Simulation summary

## the reaction SiH3OC(CH3)(CHC(CH3)(O))* → SiH2OC(CH3)(CHC(CH3)(O))* + H* on Si-terminated CoSi2(111)
RPBE//rev-vdW-DF2 results
remark: not checked against measurements; a lower, chelated state may have been missed
reaction energy at infinite separation of the adsorbed species: -0.95 eV

## dissociation of adsorbed SiI2CH3 into adsorbed CH3 and SiI2 on Si-terminated C49 TiSi2(021) (lattice parameters a < c < b)
optB88-vdW//rev-vdW-DF2 results
remark: the same calculation in rev-vdW-DF2 missed its lab check; further bonds break past the saddle
activation energy from the adsorbed reactant: 1.68 eV

## Si(111) with every top Si atom bearing a single H, etch step Br2(g) → Br (on a further H) + Br (on a further Si), with the surface's Si-Si and Si-H parted, which frees HBr (the first reaction of Br2 near the Si-Si back bond of (*Si)2SiBr2; once the site has reacted with 1 HBr), 1.15 nm² surface cell
r²SCAN+rVV10 results
zero-point energy contribution to the activation energy from the adsorbed state: 0.00 eV
change in zero-point energy from the separated reactants to the transition state: 0.01 eV
ZPE correction to the adsorption energy before reaction: 0.01 eV
ZPVE correction to ΔE_rxn (product relative to separated reactants): -0.05 eV

## F⁻-assisted aqueous reaction SiF3-N(SiH3)2 + H2O (Si–N cleavage, silicon nitride cluster model), with 3 extra explicit water molecules and 1 M etchant, via an associative route
ωB97M-V/C-PCM//B3LYP-D4 results
remark: this method missed its lab check
Gibbs free energy of the fourth intermediate (adduct) relative to the separated reactants at 25 °C: -24.4 kJ/mol
Gibbs energy change from the separated reactants to the fifth intermediate (adduct) at 25 °C: 16.0 kJ/mol
relative free energy of the product complex (PC) at 25 °C, with the sum of the isolated reactants set to zero: -36.5 kJ/mol

## BN [F-43m], vacancy of B next to a vacancy of N, in its lowest form at each charge
DFT (r2SCAN) results
remark: not checked against measurements
relaxation volume at charge -2, Fermi level at the top of the valence band: -0.2 Å³
relaxation volume in charge state -2 with the Fermi level at the conduction band minimum: -1.2 Å³
slope of defect formation energy vs. (001) biaxial tensile strain, charge state -2, Fermi level at VBM: 6 meV/%
minimum ∂E_form/∂ε over orientations, uniaxial tension along [110] with lateral relaxation, charge state -2, Fermi level at Ev: 2 meV/%
maximum strain derivative of the defect formation energy over orientations, uniaxial tension along [110], charge state -2, Fermi level at the VBM: 5 meV/%

## Ge dangling bond (backed by three Ge) with added H near the interface of GeO2 on Ge(001) (model 2), 0.0 Å deep in Ge, measured from interface 2
hybrid DFT (HSE06) results
remark: one site in one model; a lower structure may be missing; not checked against measurements
BE w.r.t. interstitial H at 8.6 Å into Ge (BE > 0 if bound, EF = E_VBM of Ge): 2.04 eV
E_bind w.r.t. interstitial H lying 8.6 Å into the Ge (mid-gap Fermi energy in Ge, positive for exothermic binding): 2.06 eV
E_bind w.r.t. interstitial H lying 8.6 Å into the Ge (εF = E_CBM of Ge, positive if exothermic): 1.41 eV

## Mg at the Σ5 (001) twist grain boundary in fcc Rh, one solute atom per 0.72 nm²
RPBE results
remark: only its sign in r2SCAN was checked against measurements
Rice-Wang strengthening energy per solute atom (positive = strengthening, negative = embrittling), solute in its most stable site on either fracture surface: -0.22 eV

## gaseous AlBr3 in the saturated vapor over solid Al2Br6, molecular crystal, SG P21/c, 2 f.u./primitive cell
PBE0-D4//rev-vdW-DF2 results
remark: the same calculation in rev-vdW-DF2 missed its lab check on differences between like compounds; melting and decomposition are ignored; a very soft mode may overstate the entropy and pressure
gas-phase mole fraction at the 1 Torr saturation temperature: 0.0015

## alpha-quartz SiO2, substitutional S on the O site complexed with substitutional Mg on the Si site, charge -2, atom: S with 1 Si at 2.00 Å and 1 Mg at 2.37 Å, part of the defect
DFT (r2SCAN) results
ground-state partial charge on sulfur from Bader analysis: -1.42 e

## O-vacancy defect in amorphous InGaZnO4, average over 3 sites with 2 In + 1 Zn around the O site, EF at the CBM, relative to ½O2
hybrid DFT (HSE06) results
remark: a learned potential made the glass; not checked against measurements; some of its traps are shallow in r2SCAN, and may ionise in a larger cell
defect formation energy E^f[X^q] for q = 0: 2.62 eV

## gaseous Ti(OiPr)3, name: triisopropoxotitanium
binary-encounter-Bethe (BEB) theory on Hartree-Fock orbitals with an ωB97M-V threshold results
remark: not checked against measurements; Hartree-Fock's electronic state may differ from DFT's
Maxwellian electron-impact ionization rate coefficient at Te = 2 eV: 5.5e-16 m³/s
Maxwellian electron-impact ionization rate coefficient at Te = 3 eV: 4.5e-15 m³/s
Maxwellian electron-impact ionization rate coefficient at Te = 5 eV: 3.2e-14 m³/s
Maxwellian electron-impact ionization rate coefficient at Te = 10 eV: 1.9e-13 m³/s

## NiSi [Pnma, #62], freestanding 3.07-nm-thick (100)-oriented thin film, 48 atomic planes, both surfaces ending in Si 0.87 Å above the adjacent Ni plane as cut
DFT (r2SCAN) results
density of states at the Fermi level: 0.321 states/(eV atom)

## Mo on Ta(110) in pseudomorphic registry
r²SCAN+rVV10 results
remark: this method missed its lab check on wetting
incremental formation energy per atom of layer 1 vs. unstrained bulk metal (negative values indicate wetting): 0.08 eV
ΔE per atom for adding monolayer 2 from unstrained bulk metal: 0.08 eV
ΔE per atom for adding monolayer 3 from unstrained bulk metal: 0.08 eV
formation energy of the first monolayer per unit area, from the bulk metal and the bare substrate: 0.17 J m⁻²
mean adatom binding energy in the first ML, gas-phase atom reference (positive = bound): 5.90 eV
energy per film atom to move the first monolayer from on top of the substrate to just below its top layer: -0.20 eV

## the reaction AlH2(Me-amd)* → AlH(Me-amd)* + H* on Al/Ir-terminated IrAl(110), Me-amd: N,N'-dimethylacetamidinate
harmonic transition-state theory on RPBE//rev-vdW-DF2 results
common logarithm of the reaction probability per molecule striking the surface from the gas at 300 °C: 0.0

## gas-phase reaction Al(iPr-amd)(CH3)2 → Al(CH3CH(CH2)NC(CH3)NCH(CH3)CH3)(CH3) + CH4, iPr-amd: N,N'-diisopropylacetamidinate
r²SCAN-D4//PBE0-D3(BJ) results
remark: not checked against measurements
ΔrH(298 K): 133.4 kJ/mol

## amorphous Ga2O3, O atom (bonded to 3 Ga at 1.87 to 1.97 Å) (the 3rd highest in coupling of 3 such), defect-free, quenched sample 2
r²SCAN with semicore states results
remark: such values missed their lab check; a learned potential made the glass
nuclear quadrupole coupling constant C_Q of ¹⁷O: 3.32 MHz